{"formula": "2H-aluminium nitride", "case": "silicon–vacancy defect pair (Si_{Al}–V_{Al}), charge +1, spin 3/2, about C1 symmetry, nucleus: Al with 4 N at 1.87 to 1.89 Å, 1.87 Å from the atom with the most spin", "xc": "DD-PBE0 on HSE06 geometries", "remark": "the ground state is unsure; the isotropic part lacks core polarization", "isotropic ²⁷Al HFCC [MHz]": -9.62, "²⁷Al anisotropic hyperfine constant b (A∥ = a + 2b) [MHz]": 0.40}
{"formula": "Ge-Ge bond scission of the Ge model cluster GeH(OH)2-GeH3 by HF in the presence of H3O⁺ in water", "case": "3 further explicit waters, etchant at 1 mol/L, its parts already together, associative path", "xc": "LC-ωPBE-D3(BJ)/SMD//B3LYP-D4", "remark": "this method missed its lab check; ωB97M-V's barriers for Ge and SiGe are far above those from measured etch rates", "activation free energy at 25 °C (largest rise from the reactants or any earlier minimum, on or off the pathway) [kJ mol⁻¹]": 176.8, "log₁₀(k_TST/s⁻¹) per bond (25 °C, [preassociated etchant] = 1 M)": -18.2}
{"formula": "silicon(IV) oxide", "case": "O recoil, α-quartz structure, bonded to 2 Si, 180-atom cell at 0 K", "xc": "r2SCAN molecular dynamics", "remark": "this method missed its lab check in oxides", "mean TDE (threshold displacement energy) for any persistent damage, from 6 random directions [eV]": 20.2, "minimum Ed over 12 tried directions, any surviving damage [eV]": 12.5, "⟨Ed⟩ (Frenkel pair, not necessarily of the recoiling atom), 6 random directions [eV]": 21.3, "Ed,min for a Frenkel pair of any atom, not just the primary knock-on atom, over 12 directions tried [eV]": 12.5}
{"formula": "reaction MoH2Cp2* + H* → MoH2(Cp)* + CpH* on Mo/Si-terminated tetragonal MoSi2(110)", "xc": "RPBE//rev-vdW-DF2", "remark": "this method puts whole depositions too far uphill", "ΔEr (each adsorbed species calculated separately) [eV]": -0.66}
{"formula": "regular Si-O bond adjacent to the HfSiO4/Si(001) interface", "case": "0.1 Å into the Si from interface 1, the upper (001) face of Si against HfSiO4, total charge 0, reaction: among the atoms of Si-O + H2O, a step that breaks O-H and forms Si-O and O-H", "xc": "DFT-HSE06", "remark": "one path at one site in one model; not checked against measurements", "reaction energy [eV]": 1.15}
{"formula": "amorphous Ga-Zn mixed oxide with a molar Ga-to-Zn ratio of 5:1", "case": "Ga atom (bonded to 4 O; 3.03 Å from the defect) at an O vacancy holding one H (charge +1; as H on metal; the missing O was bonded to 3 Ga; nearest metals Ga at 1.8 Å, Ga at 1.8 Å, Ga at 2.0 Å, Zn at 2.9 Å and Ga at 3.0 Å)", "xc": "HSE06 on r2SCAN geometries", "remark": "such values missed their lab check; a learned potential made the glass", "C_Q (e²qQ/h) of ⁷¹Ga [MHz]": 19.3}
{"formula": "CH3C(CH3)NCCHN* dissociation to CH3C(CH2)NCCHN* + H* on the CoSi2(110) surface exposing both Co and Si", "xc": "optB88-vdW//rev-vdW-DF2", "remark": "the same calculation in rev-vdW-DF2 missed its lab check", "forward barrier Ea,fwd, referenced to the adsorbed reactant [eV]": 1.04}
{"formula": "interstitial B near the interface of SiO2 on Si3N4", "case": "1.1 Å into the amorphous Si3N4 from interface 2, bonded to 1 N + 2 O at charge +3, bonded to 1 N + 1 O + 1 Si at charge -1", "xc": "TASK", "remark": "one site in one model; the glass itself may hold the carrier; includes a wider rearrangement of the stack; its rebonding leaves an atom further out short of a bond; the same calculation in HSE06 missed its lab check", "Et − Ev (+3/+1), a-Si3N4 [eV]": 0.79}
{"formula": "amorphous Ga-Zn mixed oxide with a molar Ga-to-Zn ratio of 2:1", "case": "Ga atom (bonded to 5 O; 3.30 Å from the defect) at an O vacancy holding one H (charge +1; as H on metal; the missing O was bonded to 2 Ga and 1 Zn; nearest metals Ga at 1.7 Å, Zn at 2.0 Å, Ga at 2.5 Å, Zn at 2.9 Å and Ga at 3.1 Å)", "xc": "DFT-r2SCAN", "remark": "such values missed their lab check; a learned potential made the glass; includes a lasting rearrangement of the glass", "C_Q (e²qQ/h) of ⁷¹Ga [MHz]": 17.4, "EFG asymmetry parameter η": 0.28}
{"formula": "cubic aluminium antimonide", "case": "chlorine incorporated on the antimony sublattice (Cl_{Sb}), neutral, Cl relaxed off the site, like an interstitial beside a vacancy, 1e20 defects/cm³", "xc": "PBEsol (partly with r2SCAN force constants) + T-matrix and Boltzmann transport", "remark": "the same calculation in r2SCAN missed its lab check; rough, as a distortion around the defect is nearly unstable", "κ_lat(200 K) [W/m-K]": 17.3, "κ_lat(400 K) [W/m-K]": 10.9, "κ_lat(600 K) [W/m-K]": 8.11}
{"formula": "hydroxyl-covered (0001) face of hexagonal La2O3 with an areal density of 10.0 OH nm⁻²", "case": "reaction O-H* + O-AlMeCl* → (O)2AlCl* + CH4 (later ligand exchange; following O-H* + AlMe2Cl → O-AlMeCl* + CH4; the grafted Al is bonded to one O and one OH of the surface), 1.20 nm² cell", "xc": "r2SCAN+rVV10", "Bader net atomic charge on the reacting O atom, transition state [e]": -1.48, "Bader net atomic charge on the reacting H atom, transition state [e]": 0.37, "Bader net atomic charge on the reacting Al atom, transition state [e]": 2.51, "Bader net atomic charge on the reacting C atom, transition state [e]": -0.56}
{"formula": "F-covered Nb(110) at a coverage of 6.5 F atoms/nm², starting from the clean surface", "case": "removal of one surface atom as NbF5(g), 0.92 nm² cell", "xc": "RPBE//r2SCAN+rVV10", "remark": "not checked against measurements; an upper bound", "energy cost of removal at the easiest site found, with any ligands abstracted from the surface [eV]": 5.23}
{"formula": "OH-terminated Si(111) (one OH per top-layer Si)", "case": "etch step (*Si)3Si(OH) + HF(g) + HF(g) → (*Si)3SiF + HF(g) + H2O(g) (HF replacing OH, with a second HF as the proton's relay), 1.15 nm² cell", "xc": "RPBE//r2SCAN+rVV10", "remark": "not checked against measurements", "E_coads (both molecules before reaction, negative when bound) [eV]": -0.83, "E(separated products) − E(separated reactants) [eV]": -0.37, "reaction energy ΔEr (free reactants to adsorbed products, desorption excluded) [eV]": -1.06, "desorption energy E_des of both gas-phase products [eV]": 0.68}
{"formula": "amorphous InGaZnO_x (In/Ga/Zn molar ratio 3/2/1)", "case": "In atom (neighbours O at 2.05, 2.11, 2.13, 2.13 and 2.64 Å; nearest metal In at 3.21 Å; 2.4 Å from the defect) at an O vacancy (charge +2; the missing O was bonded to 2 In, 1 Ga and 1 Zn; nearest metals In at 2.4 Å, In at 2.5 Å, Ga at 2.6 Å, Zn at 2.9 Å and Zn at 3.0 Å)", "xc": "HSE06 on r2SCAN geometries", "remark": "such values missed their lab check, which had only other elements; a learned potential made the glass", "¹¹⁵In quadrupole coupling C_Q (eQV_zz/h) [MHz]": -272, "EFG asymmetry parameter η": 0.43}
{"formula": "elementary step CH3CH2I* ⟶ CH2CH2I* + H* on an Ir(111) surface precovered with hexafluoroacetylacetonate at 1.9 nm⁻²", "case": "1.61 nm² cell, hfac: hexafluoroacetylacetonate", "xc": "harmonic transition-state theory on RPBE//rev-vdW-DF2", "remark": "the reactant is unbound in this method, so this means little", "base-10 logarithm of the forward reaction rate constant in s⁻¹ at 200 °C": 5.4, "base-10 logarithm of the forward reaction rate constant in s⁻¹ at 300 °C": 6.5, "base-10 logarithm of the forward reaction rate constant in s⁻¹ at 400 °C": 7.4}
{"formula": "gas-phase reaction AlCp3 → AlCp2 + Cp", "xc": "a collision-limit estimate on r2SCAN-D4//PBE0-D3(BJ)", "remark": "not checked against measurements", "log10 of an upper bound on the high-pressure rate constant in s⁻¹ at 200 °C": -7.3, "log10 of an upper bound on the high-pressure rate constant in s⁻¹ at 300 °C": -2.4, "log10 of an upper bound on the high-pressure rate constant in s⁻¹ at 400 °C": 1.0}
{"formula": "zircon-type hafnium(IV) silicate", "case": "nitrogen incorporated on the oxygen sublattice (N_{O}), net spin 2 μB at charge +3 and 1 μB at charge +2, in a metastable form at charge +2", "xc": "DD-r2SCAN", "remark": "one charge is never the lowest (negative U); the same atoms are lower as another defect; the spin is unsure; such values missed their lab check", "energy released on relaxing charge state +3 from the equilibrium geometry of charge state +2 to its own [eV]": 1.78, "Huang–Rhys factor on the q = +3 potential energy surface, starting from the q = +2 structure": 64, "effective phonon frequency ħΩ for charge state +3 in the +3/+2 configuration coordinate diagram [meV]": 24, "energy released on relaxing charge state +2 from the equilibrium geometry of charge state +3 to its own [eV]": 2.12, "Huang–Rhys factor on the q = +2 potential energy surface, starting from the q = +3 structure": 52, "effective phonon frequency ħΩ for charge state +2 in the +3/+2 configuration coordinate diagram [meV]": 38}
{"formula": "a 3-atom Mg cluster on Ru(0001), with a quarter layer of O in hcp hollows (2×2)", "case": "lowest form found, unreacted with the surface", "xc": "DFT-PBEsol", "remark": "the same calculation in r2SCAN+rVV10 missed its lab check; rests on an intact structure that is metastable against reacting with the surface", "Eb = [n E_adatom/slab − E_cluster/slab − (n − 1) E_slab]/n [eV]": -0.04, "detachment energy of one atom to an isolated adatom [eV]": -0.16, "ΔE per atom relative to bulk metal [eV]": -0.61, "average binding energy per atom of the supported cluster, free-atom reference (positive = bound) [eV]": 2.32}
{"formula": "Rh(acac)(CO)2(ads) → Rh(acac)(CO)(ads) + CO(ads) on Rh(211) at a precoverage of 7.9 O nm⁻²", "case": "1.78 nm² cell, acac: acetylacetonate", "xc": "optB88-vdW//rev-vdW-DF2", "remark": "the same calculation in rev-vdW-DF2 missed its lab check on clean surfaces' barriers; it binds differently on the clean surface", "ΔΔE_TS (covered − clean, each vs. gas phase) [eV]": 3.18}
{"formula": "Zr(NEtMe)4 adsorbed on hydroxylated rutile SnO2(110), with 4.7 terminal OH and 4.7 bridging OH per nm²", "case": "coverage 0.58 per nm², intact", "xc": "r2SCAN+rVV10", "remark": "the gap nearly closes, so it's sensitive to the cell and method; at best metastable, as a reacted form is lower in r2SCAN+rVV10", "nonlocal vdW term of the adsorption energy [eV]": -0.87}
{"formula": "the aqueous reaction NH2OH + H16Si10 (SMILES [SiH2]1[SiH]2[SiH2][SiH]3[SiH2][SiH]1[SiH2][SiH]([SiH2]2)[SiH2]3) → H17NOSi10 (SMILES NO[SiH]1[SiH]2[SiH2][SiH]3[SiH2][SiH]([SiH2]2)[SiH2][SiH]1[SiH2]3) + H2", "case": "undissociated molecules at 1 mol/L in pure water, no explicit solvent", "xc": "ωB97M-V/C-PCM//B3LYP-D4", "remark": "checked against only a few measurements", "reaction free energy at 25 °C [kJ mol⁻¹]": -43.2}
{"formula": "amorphous InGaZnO_x (In/Ga/Zn molar ratio 1/3/2)", "case": "O atom (neighbours Ga at 1.87 Å (which has 4 O), Zn at 1.88 Å (3 O), In at 2.07 Å (5 O); 3.83 Å from the defect) at an O vacancy (charge 0; the missing O was bonded to 2 In, 1 Ga and 1 Zn; nearest metals In at 1.8 Å, Zn at 1.9 Å, In at 2.3 Å, Zn at 3.2 Å and Ga at 3.2 Å)", "xc": "LAK on r2SCAN geometries", "remark": "such values missed their lab check; a learned potential made the glass; includes a lasting rearrangement of the glass", "¹⁷O quadrupolar coupling constant C_Q [MHz]": 4.34, "EFG asymmetry parameter η": 0.14}
{"formula": "rutile titanium(IV) oxide", "case": "molybdenum incorporated on the titanium sublattice (Mo_{Ti}), charge 0, spin 1, about C2h symmetry, nucleus: O with 2 Ti at 1.96 to 2.00 Å and 1 Mo at 1.97 Å, 1.97 Å from the atom with the most spin, mean of 2 alike", "xc": "r2SCAN on HSE06 geometries", "¹⁷O quadrupole coupling constant [MHz]": -1.09, "spin density integrated over the atom's Voronoi cell [electrons]": 0.030}
{"formula": "gas-phase dissociation CoCp(CO)(NCMe) → Co(CO)(NCMe) + Cp", "case": "NCMe: acetonitrile", "xc": "B2GP-PLYP-D3(BJ)//ωB97X-D3(BJ)", "remark": "not checked against measurements; a ground state's spin is unsure; spin-contaminated", "bond dissociation energy at 0 K [eV]": 2.92}